compound & case & method & remark & result \\
\hline
amorphous In-Ga-Zn oxide (In:Ga:Zn = 1:4:1) & O atom (neighbours Ga at 1.88 Å (which has 4 O), Ga at 1.96 Å (5 O), Ga at 2.02 Å (5 O); 2.61 Å from the defect) at an O vacancy (charge +2; the missing O was bonded to 1 In and 2 Ga; nearest metals In at 1.8 Å, Ga at 2.2 Å, Ga at 2.5 Å, In at 3.2 Å and Ga at 3.5 Å), 1 eV broadening, energy scale calibrated to ZnO's measured peak & r2SCAN with a full core hole & such values missed their lab check; a learned potential made the glass; includes a lasting rearrangement of the glass & leading-edge position of the O K-edge XAS at σ_abs = 0.25 Mb 532.14 eV; normalized first moment of the O K-edge XAS spectrum over 528–548 eV 538.45 eV; X-ray absorption peak energy E_p (O K edge, 1st of 4 peaks) 533.9 eV; O K-edge XAS peak position (peak 2 of 4) 536.3 eV; E_peak (O K-edge absorption, peak 3 of 4) 538.5 eV; O K-edge XAS peak position (4th of 4 peaks) 541.3 eV \\
Pd at an Ta site in a-Ru37Ta37N26 & mean over sites & PBEsol on r2SCAN geometries & not checked against measurements; a learned potential made the glass; only 2 sites gave a value; sites were chosen for an easy hop of the host's atom & E_m into a neighbouring V_Ta 1.29 eV \\